DFT results

Calculations on the insertion reaction Ta(CH3)3Cl2 + GeH2 → Ta(GeH2CH3)(CH3)2Cl2 in the gas phase with r2SCAN-D4//ωB97X-D3(BJ) (remark: the same calculation in ωB97M-V missed its lab check on activation energies; part of the path wasn't followed, so the barrier may be higher) yield a transition-state enthalpy at 298 K (relative to the separated reactants, singlet path) of -16.5 kJ/mol.
Calculations on the gas-phase oxidative addition Rh(MeCp) + CH4 → RhH(MeCp)(CH3) with r2SCAN-D4//ωB97X-D3(BJ) (remark: the same calculation in ωB97M-V missed its lab check on activation energies; DFT didn't confirm the whole path) yield a transition-state enthalpy at 298 K (relative to the separated reactants, triplet path, step 2 of 2) of -23.6 kJ/mol.
Calculations on the reaction Pt(CH3)2(CO)2(g) + Si2H6(g) → Pt(SiH3)(CH3)(CO)2(g) + SiH3CH3(g) with PBE0-D3(BJ)//ωB97X-D3(BJ) (remark: not checked against measurements; a far lower saddle may exist) yield a transition-state enthalpy at 298 K (relative to the separated reactants, singlet path, step 2 of 2) of 87.6 kJ/mol.
Calculations on the gas-phase ligand exchange PtH2(CH3)Cp + AlH3 → PtH3Cp + AlH2(CH3) with r2SCAN-D4//ωB97X-D3(BJ) (remark: not checked against measurements; one step's saddle wasn't found in DFT) yield a transition-state enthalpy at 298 K (relative to the separated reactants, singlet path, step 1 of 2) of 15.3 kJ/mol.